epsilon-TaN (space group P6̄2m, no. 189), P = 2 GPa by r²SCAN => D(E) averaged from about 0.2 eV below to about 0.2 eV above EF 0.084 states/eV per atom
YCu₄Ag (space group F4̄3m, no. 216) by optB86b-vdW => D(E) averaged from about 0.2 eV below to about 0.2 eV above EF 0.587 states/eV per atom
B2 LuHg by r²SCAN => D(E) averaged from about 0.2 eV below to about 0.2 eV above EF 0.531 states/eV per atom, avg. Fermi velocity vF 6.812 10⁵ m/s
TiNi2Si (space group P63/mmc) by AM05 => D(E) averaged from about 0.2 eV below to about 0.2 eV above EF 0.653 states/eV per atom
Zr₂TiS₂Se₄ (space group P3̄m1, no. 164) by LDA => D(E) averaged from about 0.2 eV below to about 0.2 eV above EF 0.210 states/eV per atom
MoGaN2 (space group P3m1) by LAK => D(E) averaged from about 0.2 eV below to about 0.2 eV above EF 0.586 states/eV per atom, avg. Fermi velocity vF 2.948 10⁵ m/s
SrNiAuZn (space group R3m) by LDA => D(E) averaged from about 0.2 eV below to about 0.2 eV above EF 0.436 states/eV per atom, avg. Fermi velocity vF 5.488 10⁵ m/s
Pd₅Sn (space group C2/m, no. 12), under biaxial strain of +3% in the (010) plane by AM05 => D(E) averaged from about 0.2 eV below to about 0.2 eV above EF 0.759 states/eV per atom
ZrTiN₂ (space group Pmma, no. 51) by r2SCAN+D3(BJ) => D(E) averaged from about 0.2 eV below to about 0.2 eV above EF 0.329 states/eV per atom
HfCu4Au (space group F-43m) by OFR2 => D(E) averaged from about 0.2 eV below to about 0.2 eV above EF 0.517 states/eV per atom
Nb₂GaAl₃ (space group R3̄m, no. 166), P = 9 GPa by PBEsol => D(E) averaged from about 0.2 eV below to about 0.2 eV above EF 0.535 states/eV per atom
HfTaSi (space group Ima2, no. 46) by SOGGA => D(E) averaged from about 0.2 eV below to about 0.2 eV above EF 0.529 states/eV per atom, total energy with respect to the P4/nmm structure -10.28 meV atom⁻¹
TaW₂S₄ (space group C2/m, no. 12), using the VW₂S₄ cell parameters by r2SCAN+D3(BJ) => D(E) averaged from about 0.2 eV below to about 0.2 eV above EF 0.487 states/eV per atom
Ta6CSb (space group R-3) by r²SCAN => D(E) averaged from about 0.2 eV below to about 0.2 eV above EF 0.660 states/eV per atom
Au₂CuAg₂Sn (space group R3m, no. 160) by r²SCAN => D(E) averaged from about 0.2 eV below to about 0.2 eV above EF 0.343 states/eV per atom
Ni5Sn (space group Cmmm) by rev-vdW-DF2 => D(E) averaged from about 0.2 eV below to about 0.2 eV above EF 1.415 states/eV per atom, maximum local spin moment 0.024 μB
NbRuMo₄ (space group Cmm2, no. 35) by TPSS => D(E) averaged from about 0.2 eV below to about 0.2 eV above EF 0.891 states/eV per atom, DOS spin polarization near EF -8.48 %, maximum local spin moment 0.647 μB
VZrS₃Se (space group Cm, no. 8) by rVV10 => D(E) averaged from about 0.2 eV below to about 0.2 eV above EF 0.506 states/eV per atom, DOS spin polarization near EF 92.09 %, maximum local spin moment 1.066 μB
MgScSe₂ (space group P4/mmm, no. 123) by HISS => D(E) averaged from about 0.2 eV below to about 0.2 eV above EF 0.320 states/eV per atom, avg. Fermi velocity vF 7.312 10⁵ m/s
Zr2O (space group P-31m) by r2SCAN-L => D(E) averaged from about 0.2 eV below to about 0.2 eV above EF 0.422 states/eV per atom
Cu₃Zn₂Al (space group Cmmm, no. 65) by LDA => D(E) averaged from about 0.2 eV below to about 0.2 eV above EF 0.201 states/eV per atom
CaPdAg₄ (space group F4̄3m, no. 216), under biaxial strain of +1% in the (111) plane by HSE06 => D(E) averaged from about 0.2 eV below to about 0.2 eV above EF 0.255 states/eV per atom, elastic strain energy 1.454 meV atom⁻¹, average of the two in-plane principal stresses (tension taken as positive) 1.196 GPa
Zr₃AgZn₂ (space group P4/mmm, no. 123) by PBEsol => D(E) averaged from about 0.2 eV below to about 0.2 eV above EF 0.770 states/eV per atom, Drude plasma energy ħω_p averaged over directions 4.010 eV, intraband plasma energy for polarisation parallel to the basal plane 4.209 eV, free-carrier plasma energy in the c direction 3.580 eV, direction-averaged resistivity scaling figure of merit (ρ0λ) 14.21 10⁻¹⁶ Ω m², basal-plane resistivity scaling figure of merit (ρ0λ) 12.27 10⁻¹⁶ Ω m²
CoNiB₂ (space group Amm2, no. 38), P = 12 GPa by HSE06 => D(E) averaged from about 0.2 eV below to about 0.2 eV above EF 0.308 states/eV per atom, avg. Fermi velocity vF 5.301 10⁵ m/s
TiZnBi (space group I4/mmm, no. 139) by HSE06 => D(E) averaged from about 0.2 eV below to about 0.2 eV above EF 0.414 states/eV per atom, polycrystalline shear modulus in the Voigt-Reuss-Hill approximation 48.94 GPa, E_Hill 120.2 GPa, elastic modulus C11 132.6 GPa, elastic modulus C12 51.20 GPa, elastic modulus C13 40.73 GPa
tetragonal Mn₃Ga, uniaxial strain ε = +2% along [001] by r2SCAN+rVV10 => D(E) averaged from about 0.2 eV below to about 0.2 eV above EF 0.525 states/eV per atom, avg. Fermi velocity vF 3.459 10⁵ m/s, DOS spin polarization near EF -66.65 %, maximum local spin moment 3.758 μB, elastic strain energy 1.998 meV atom⁻¹, uniaxial stress (tension positive) 2.513 GPa [experiment: unstrained Mn3Ga (D0_22, I4/mmm): ordered moment = 3.29 μB (for Mn, 2b site, total magnitude, tilted 21 deg from c-axis, neutron diffraction)]
Sc₂ZnGa (space group P4/mmm, no. 123) by SG4 => D(E) averaged from about 0.2 eV below to about 0.2 eV above EF 0.668 states/eV per atom, avg. Fermi velocity vF 3.490 10⁵ m/s, polycrystalline shear modulus in the Voigt-Reuss-Hill approximation 48.84 GPa, E_Hill 123.0 GPa, elastic modulus C11 175.6 GPa, elastic modulus C12 9.29 GPa
BiIn₂SbTe₆ (space group Pm, no. 6) by rVV10 => D(E) averaged from about 0.2 eV below to about 0.2 eV above EF 0.152 states/eV per atom
Sc₃CoNi₂ (space group P4/mmm, no. 123) by HSE06 => D(E) averaged from about 0.2 eV below to about 0.2 eV above EF 0.390 states/eV per atom, DOS spin polarization near EF 36.27 %, maximum local spin moment 1.543 μB
Ti2GeSi2 (space group Immm) by PBEsol => D(E) averaged from about 0.2 eV below to about 0.2 eV above EF 0.309 states/eV per atom, polycrystalline shear modulus in the Voigt-Reuss-Hill approximation 90.98 GPa, E_Hill 222.7 GPa, Drude plasma energy ħω_p averaged over directions 2.510 eV, direction-averaged resistivity scaling figure of merit (ρ0λ) 31.28 10⁻¹⁶ Ω m², Poisson's ratio (Hill) 0.224
FePSe (space group Pmn2₁, no. 31) by HSE06 => D(E) averaged from about 0.2 eV below to about 0.2 eV above EF 0.079 states/eV per atom, DOS spin polarization near EF -29.87 %, maximum local spin moment 1.004 μB
L12 NbZn3 (space group Pm-3m) by PBEsol => D(E) averaged from about 0.2 eV below to about 0.2 eV above EF 0.339 states/eV per atom, avg. Fermi velocity vF 5.550 10⁵ m/s, polycrystalline shear modulus in the Voigt-Reuss-Hill approximation 82.77 GPa, E_Hill 208.3 GPa, elastic modulus C11 223.6 GPa, elastic modulus C12 103.4 GPa